DFT results

(0001) Zr₄SiC₂ surface (P6₃/mmc, #194) / DFT (r2SCAN) (remark: on (0001), next to Zr) / r2SCAN E_act for NH₃_ads dissociation: 0.20 eV / r2SCAN transition-state energy for NH₃ dissociation: -0.732 eV / dissociative chemisorption energy of NH₃ with fragments on neighbouring sites at the r²SCAN level: -3.52 eV
silver magnesium gallium telluride (AgMg₂GaTe₄) (I4̄2m, #121) / GLLB-SC / calculated GLLB-SC direct–fundamental gap difference: 0.00 eV
BN (boron nitride) (P6₃/mmc, #194) / HSE06+D3 / net magnetization: 0.00 μB per atom
KTl₂BS₃ (P2₁/m, #11) / r²SCAN+rVV10 / net magnetization: 0.00 μB per atom